Task: estimate the hybrid DFT (HSE06) result for an O vacancy near the Al₂O₃/Ga-terminated GaAs(001) interface (0.1 Å into the amorphous Al2O3 from interface 2, the lower cation-terminated (001) face of GaAs against Al2O3, at a site bonded to 1 Al + 2 Ga) (remark: one site in one model; a lower structure may be missing; this method missed its lab check).
Answer: transition level above valence band of GaAs (+2/0) 0.24 eV, transition level below conduction band of GaAs (+2/0) 1.01 eV, transition level above valence band of amorphous Al2O3 (+2/0) 3.01 eV and transition level below conduction band of amorphous Al2O3 (+2/0) 2.43 eV

Task: estimate the hybrid DFT (HSE06) result for an O vacancy near the HfO₂/Ga-terminated GaAs(001) interface (0.4 Å into the amorphous HfO2 from interface 2, the lower cation-terminated (001) face of GaAs against HfO2, at a site bonded to 2 Ga + 1 Hf) (remark: one site in one model; one charge is only metastable; this method missed its lab check).
Answer: transition level above valence band of GaAs (-1/-2) 1.61 eV, transition level below conduction band of GaAs (-1/-2) -0.36 eV, transition level above valence band of amorphous HfO2 (-1/-2) 3.81 eV and transition level below conduction band of amorphous HfO2 (-1/-2) 1.75 eV